Calculated properties

| Compound | Symmetry | Functional | Wavenumber of the lowest-lying optical phonon at the Brillouin zone centre (negative if imaginary) [1/cm] |
|---|---|---|---|
| IrNi5 | C2/m, no. 12 | GGA-PBEsol | 146.0 |
| MgCd2STe2 | P3m1 | GGA-PBEsol | 27.40 |